Simulation summary

The (11-20) facet of hexagonal Hg1 Pb1 Sr1 [#186] (10.0 Å film) was studied in r²SCAN, where its ionization energy equals 3.4 eV. Within PBE0@PBE, the (010) facet of monoclinic Ge6 Se5 Te1 [#8] (5.9 Å film) is found to have an ionization energy of 5.8 eV. A neutral N vacancy (site 4 of 6) in monoclinic Hf5 N6 Zr1 [#8] (36-atom cell, from the pure elements) was studied in r²SCAN (remark: doubtful), where its formation energy equals 3.7 eV. Within HSE, the (001) surface of NbVSi [Pnma] (3.9 Å film) is found to have a calculated band gap of 0.0 eV. Within optPBE-vdW, Al-site Ti (site 1 of 2) in D022 TaAl3 (3.7% Ti) is found to have a density of states within about 0.4 eV of the Fermi level of 0.261 states/eV per atom. monoclinic O5 Sc2 Sr2 [#12] was studied in GGA-PBEsol, where its volume equals 14 Å³ per atom. Within HSE, a neutral Rh vacancy (site 3 of 3) in tetragonal Ca2 Rh4 Sb1 Sn3 [#115] (30-atom cell) is found to have a density of states within about 0.4 eV of the Fermi level of 0.377 states/eV per atom. Within optB88-vdW, orthorhombic As1 Bi1 Sr1 [#63] (remark: doubtful: it includes the strain energy of another functional's geometry) is found to have a formation energy of -0.7 eV per atom. FeCo3 [I4/mmm] was studied in GGA-PBEsol, where its formation energy equals 0.0 eV per atom. The (001) facet of perovskite CaPbO3 (5.7 Å film) was studied in MS0 (remark: doubtful: it includes the strain energy of another functional's geometry), where its surface energy equals 0.9 J/m². A neutral Ge vacancy (site 6 of 6) in monoclinic C3 Ge6 Si5 [#8] (28-atom cell) was studied in GFN1-xTB (tight binding), where its density of states within about 0.4 eV of the Fermi level equals 0.205 states/eV per atom. Ge-site Ga in hexagonal Ge1 Ir2 Mg4 Si1 [#187] (1 in 4) was studied in r²SCAN, where its density of states within about 0.4 eV of the Fermi level equals 0.302 states/eV per atom.